First-principles data

When Ba2Mg2GeSi in P4mm is calculated with r2SCAN, the mean Bader basin volume (Ba) is 31.2 Å³, the mean Bader basin volume (Mg) is 7.7 Å³, the mean Bader basin volume (Ge) is 46.7 Å³ and the mean Bader basin volume (Si) is 46.9 Å³. When CoNi3Zn in P2_1/m is calculated with r2SCAN, the mean Bader basin volume (Co) is 10.8 Å³, the mean Bader basin volume (Ni) is 11.2 Å³ and the mean Bader basin volume (Zn) is 10.6 Å³. When Sr3BiO6 in R-3 is calculated with r2SCAN, the mean Bader basin volume (Sr) is 17.6 Å³, the mean Bader basin volume (Bi) is 12.3 Å³ and the mean Bader basin volume (O) is 16.6 Å³. We ran r2SCAN on NaBS2 in R-3c and found that its mean Bader basin volume (Na) is 10.3 Å³, its mean Bader basin volume (B) is 4.2 Å³ and its mean Bader basin volume (S) is 33.7 Å³. When ScTi2Ir9 in P4/mmm is calculated with r2SCAN, the mean Bader basin volume (Sc) is 8.7 Å³, the mean Bader basin volume (Ti) is 8.3 Å³ and the mean Bader basin volume (Ir) is 16.6 Å³. When C21H15FO2S in P21 is calculated with r²SCAN+rVV10, the mean Bader basin volume (C) is 10.5 Å³, the mean Bader basin volume (H) is 6.3 Å³, the mean Bader basin volume (O) is 16.7 Å³, the mean Bader basin volume (S) is 16.8 Å³ and the mean Bader basin volume (F) is 16.5 Å³. We ran r2SCAN on BaAgGe2 in Cmcm and found that its mean Bader basin volume (Ba) is 27.0 Å³, its mean Bader basin volume (Ag) is 22.2 Å³ and its mean Bader basin volume (Ge) is 25.5 Å³. We ran r2SCAN on V2CrB2 in P4/mbm and found that its mean Bader basin volume (V) is 8.7 Å³, its mean Bader basin volume (Cr) is 10.7 Å³ and its mean Bader basin volume (B) is 9.6 Å³.